Simulation summary

According to harmonic transition-state theory on rev-vdW-DF2, the reaction MoH2(EtCp)2* → MoH2(cyclo[C(CH2CH2)CHCHCHCH])(EtCp)* + H* on Mo(110) precovered with 9.1 O per nm² (1.75 nm² cell) (remark: this method missed its lab check on clean surfaces' barriers; may be too fast, as any rise to the separated fragments isn't counted) has a base-10 logarithm of the reaction probability per incident gas molecule at 300 °C, if not blocked by the layer of 0.0.

According to harmonic transition-state theory on RPBE//rev-vdW-DF2, the reaction Ru(acac)2(CO)2* → Ru(CH3C(O)CHC(CH2)O)(acac)(CO)2* + H* on Ru(10-15) precovered with 8.9 H per nm² (1.69 nm² cell, acac: acetylacetonate) (remark: any barrier to entering the layer is left out; may be too fast, as any rise to the separated fragments isn't counted) has a base-10 logarithm of the reaction probability per incident gas molecule at 300 °C, if not blocked by the layer of -29.1.